Computed values

We ran rSCAN on CuPtSb2 (space group P-3m1, no. 164) and found that its density of electronic states g(E) within roughly 0.2 eV on either side of the Fermi level is 0.320 states/eV per atom and its mean magnitude of the group velocity on the Fermi surface is 8.213 10⁵ m/s. When zinc(II) selenide is calculated with SOGGA (remark: doubtful), the mean electronic dielectric constant ε∞ is 7.424 and the direction-averaged n(0) is 2.725. Experiment gives it an electronic permittivity of 5.7 and a refractive index of 2.6 (cubic, single crystal, at 633 nm).